First-principles data

monoclinic HfO2, W in an interstitial position, charge +1, spin 1/2, about C1 symmetry, nucleus: Hf with 7 O at 2.04 to 2.26 Å, 4.94 Å from the atom with the most spin; hybrid DFT (HSE06) (remark: hardly checked against measurements for such a metal; the isotropic part lacks core polarization); isotropic component of the ¹⁷⁷Hf hyperfine tensor: 18.1 MHz; dipolar ¹⁷⁷Hf hyperfine coupling constant T (A∥ = a_iso + 2T): 1.01 MHz
HfZrO4 [Pc], vacancy of O next to a vacancy of O, polar orthorhombic phase, Hf and Zr in alternate (001) planes, charge -1, spin 1/2, on the O site with 2 Hf and 2 Zr at a mean 2.19 Å and the O site with 2 Hf and 2 Zr at a mean 2.19 Å, about C1 symmetry, nucleus: Hf with 6 O at 2.04 to 2.23 Å, 3.86 Å from the atom with the most spin; r2SCAN on HSE06 geometries (remark: hardly checked against measurements for such a metal; this charge is never the stable one; the isotropic part lacks core polarization); isotropic component of the ¹⁷⁷Hf hyperfine tensor: 57.9 MHz; dipolar ¹⁷⁷Hf hyperfine coupling constant T (A∥ = a_iso + 2T): 4.33 MHz